DFT results

Q: What does PBE give for a nanosheet of GeBi2Te4 (biaxial in-plane strain ε = +3%)?
A: The average nearest-neighbor distance is 3.071 Å, the thickness t measured between outermost atomic centres is 11.04 Å, the distance from tellurium to the closest atom in its first coordination shell is 2.902 Å and the maximum first-shell Te–neighbour separation r_max is 3.388 Å.